SrBiS2F (P4/nmm, No. 129) by the study of doping limits (r2SCAN+rVV10, against HSE06's band edges) → n-type doping limit below the conduction band minimum -0.54 eV, p-type dopability limit above the valence band edge 0.17 eV, larger of the n-type and p-type doping limits 0.17 eV
Zn2SnGeP4 (I-4) by the study of doping limits (r2SCAN+rVV10, against HSE06's band edges) → n-type doping limit below the conduction band minimum 0.45 eV, p-type dopability limit above the valence band edge -0.05 eV, doping limit (lesser of n-type and p-type) -0.05 eV
YSeF (Cmcm) by the study of doping limits (r2SCAN, against HSE06's band edges) → n-type doping limit below the conduction band minimum -0.12 eV
ordered CdTe0.8S0.2 (R3m, No. 160) by the study of doping limits (r2SCAN+rVV10, against HSE06's band edges) → n-type doping limit below the conduction band minimum -0.58 eV, p-type dopability limit above the valence band edge -0.24 eV
LiMg2InTe4 (I-42m, No. 121) by the study of doping limits (r2SCAN, against HSE06's band edges) → n-type doping limit below the conduction band minimum 0.75 eV, p-type dopability limit above the valence band edge 0.85 eV, doping limit (lesser of n-type and p-type) 0.75 eV
Ba2(O2)F2 (C2/m, No. 12) by the study of doping limits (r2SCAN+rVV10, against HSE06's band edges) → n-type doping limit below the conduction band minimum 3.01 eV, p-type dopability limit above the valence band edge 0.64 eV
InAsTe3 (P21/m, No. 11) by the study of doping limits (r2SCAN+rVV10, against HSE06's band edges) → n-type doping limit below the conduction band minimum -0.57 eV, p-type dopability limit above the valence band edge 0.21 eV, doping limit (lesser of n-type and p-type) -0.57 eV
Ag2MgSnSe4 (I-42m) by the study of doping limits (r2SCAN+rVV10, against HSE06's band edges) → n-type doping limit below the conduction band minimum 0.218 eV, p-type dopability limit above the valence band edge 0.21 eV
orthorhombic Ca2Si (Pnma, No. 62) by the study of doping limits (r2SCAN+rVV10, against HSE06's band edges) → n-type doping limit below the conduction band minimum -0.735 eV, p-type dopability limit above the valence band edge -0.39 eV
BiS2 (C2/m, No. 12) by the study of doping limits (r2SCAN+rVV10, against HSE06's band edges) → n-type doping limit below the conduction band minimum 0.52 eV
CaSb4Te7 (P-3m1, No. 164) by the study of doping limits (r2SCAN+rVV10, against HSE06's band edges) → n-type doping limit below the conduction band minimum 0.563 eV, p-type dopability limit above the valence band edge 0.20 eV
Mg2GeO4 (Pnma, No. 62) by the study of doping limits (r2SCAN, against HSE06's band edges) → n-type doping limit below the conduction band minimum 0.46 eV, p-type dopability limit above the valence band edge 1.70 eV
orthorhombic LiGaSe2 by the study of doping limits (r2SCAN+rVV10, against HSE06's band edges) → n-type doping limit below the conduction band minimum 0.62 eV, p-type dopability limit above the valence band edge 0.39 eV, larger of the n-type and p-type doping limits 0.62 eV
SrTa4O11 (P6322, No. 182) by the study of doping limits (r2SCAN, against HSE06's band edges) → n-type doping limit below the conduction band minimum 0.11 eV, p-type dopability limit above the valence band edge 1.88 eV
ordered inverse spinel Zn2SnO4 (P4322, No. 95) by the study of doping limits (r2SCAN, against HSE06's band edges) → n-type doping limit below the conduction band minimum -0.68 eV, p-type dopability limit above the valence band edge 1.63 eV
BeCdGe2As4 (I-4, No. 82) by the study of doping limits (r2SCAN, against HSE06's band edges) → n-type doping limit below the conduction band minimum 0.05 eV, p-type dopability limit above the valence band edge -0.03 eV
CuAu-I ordered In0.5Ga0.5As (P-4m2, No. 115) by the study of doping limits (r2SCAN, against HSE06's band edges) → n-type doping limit below the conduction band minimum -0.91 eV, p-type dopability limit above the valence band edge -0.65 eV, doping limit (lesser of n-type and p-type) -0.91 eV
NaBa3TaO6 (R-3c, No. 167) by the study of doping limits (r2SCAN, against HSE06's band edges) → n-type doping limit below the conduction band minimum 0.13 eV, p-type dopability limit above the valence band edge 0.82 eV
CdInAsS (Pmn21, No. 31) by the study of doping limits (r2SCAN, against HSE06's band edges) → n-type doping limit below the conduction band minimum -0.767 eV
tetragonal BaTiO3 by the study of doping limits (r2SCAN, against HSE06's band edges) → n-type doping limit below the conduction band minimum -0.92 eV, p-type dopability limit above the valence band edge 0.86 eV
CaGa2O4 (Pna21, No. 33) by the study of doping limits (r2SCAN, against HSE06's band edges) → n-type doping limit below the conduction band minimum -0.13 eV, p-type dopability limit above the valence band edge 1.50 eV
ordered Cd0.5Zn0.5SnAs2 (I-4, No. 82) by the study of doping limits (r2SCAN, against HSE06's band edges) → n-type doping limit below the conduction band minimum -0.66 eV, p-type dopability limit above the valence band edge -0.04 eV
BaCa2In6O12 (P-6, No. 174) by the study of doping limits (r2SCAN, against HSE06's band edges) → n-type doping limit below the conduction band minimum 1.34 eV, p-type dopability limit above the valence band edge 1.26 eV
Na2Zn3SnAs4 (Cm) by the study of doping limits (r2SCAN, against HSE06's band edges) → n-type doping limit below the conduction band minimum -0.24 eV, p-type dopability limit above the valence band edge -0.29 eV